First-principles data

Crystal & Space group & Case & Method & Remark & Result \\
\hline
In3GaSb4 & Pmm2 & neutral Sb interstitial, 32-atom cell & MS-PBEl & - & theoretical gap between filled and empty levels 0.000 eV \\
AgZnInSe3 & Cm & Tl substituting for In, 1 in 6 & DFT (PBEsol) & - & theoretical gap between filled and empty levels 0.000 eV \\
Fr$_{2}$MoOCl$_{5}$ & No. 107 & - & SOGGA & - & theoretical gap between filled and empty levels 0.671 eV \\
TiBr$_{2}$ & No. 12 & neutral Br vacancy (VBr) (site 2 of 2), simulation box of 36 atoms & HISS & - & theoretical gap between filled and empty levels 1.952 eV; net spin moment of the cell 5 μB; largest spin moment on one atom 1.532 μB \\
In6AlN7 & R3m & Ge substituting for N (site 5 of 7), 3.57% Ge & hybrid DFT (HSE06) & doubtful: the moment doesn't fit the electron count, so bands are partly filled on this k-mesh & theoretical gap between filled and empty levels 0.000 eV; net spin moment of the cell 1.247 μB; largest spin moment on one atom 0.338 μB \\
Rb$_{2}$OsO$_{2}$F$_{4}$ & No. 12 & neutral Rb vacancy (VRb), simulation box of 36 atoms & r²SCAN0 & - & theoretical gap between filled and empty levels 0.244 eV; net spin moment of the cell 1 μB; largest spin moment on one atom 0.236 μB \\
InAlAsSb & No. 156 & neutral As-on-In antisite (AsIn), simulation box of 36 atoms & optB88-vdW & - & theoretical gap between filled and empty levels 0.165 eV \\
WMo$_{3}$SSe$_{7}$ & No. 6 & Sb atom occupying a Mo lattice site (SbMo) (site 1 of 3), 1 of 12 replaced & DD-PBE0 & doubtful: the run may have ended in a false, metastable or unconverged electronic or spin state & theoretical gap between filled and empty levels 0.000 eV; net spin moment of the cell 0.500 μB; largest spin moment on one atom 0.140 μB \\
wolframite-type ScNbO$_{4}$ & - & Er atom occupying a Sc lattice site (ErSc), 1 of 4 replaced & hybrid DFT (HSE06) & - & theoretical gap between filled and empty levels 5.144 eV; net spin moment of the cell 3 μB; largest spin moment on one atom 2.955 μB \\
Zn$_{3}$In$_{2}$Se$_{6}$ & No. 156 & neutral Cu interstitial defect (Cu$_{i}$), simulation box of 33 atoms & DFT (LDA) & - & theoretical gap between filled and empty levels 0.000 eV \\
CsAg$_{3}$Br$_{6}$ & No. 1 & neutral Ag self-interstitial (Ag$_{i}$), simulation box of 30 atoms & TASK & doubtful: a missing or small moment may come from starting with too little spin, or none & theoretical gap between filled and empty levels 0.000 eV \\
CdO & No. 156 & Al atom occupying a Cd lattice site (AlCd) (site 2 of 6), 1 of 24 replaced & DFT (PBEsol) & - & theoretical gap between filled and empty levels 0.000 eV \\
α-GeSe & Pnma & Fe substituting for Ge, 1 in 16 & rVV10 & doubtful: two programs disagree under rVV10 & theoretical gap between filled and empty levels 0.399 eV \\
HfSnS$_{2}$Se$_{2}$ & No. 164 & Ga atom occupying a Sn lattice site (GaSn), 1 of 4 replaced & DFT (LDA) & - & theoretical gap between filled and empty levels 0.000 eV \\
rock-salt InN & - & Te atom occupying an In lattice site (TeIn), 1 of 16 replaced & DFT (r2SCAN) & - & theoretical gap between filled and empty levels 0.000 eV \\
Ge$_{2}$Si$_{13}$C & No. 8 & Sn atom occupying a Si lattice site (SnSi) (site 13 of 13), 1 of 39 replaced & sX-LDA & - & theoretical gap between filled and empty levels 0.061 eV \\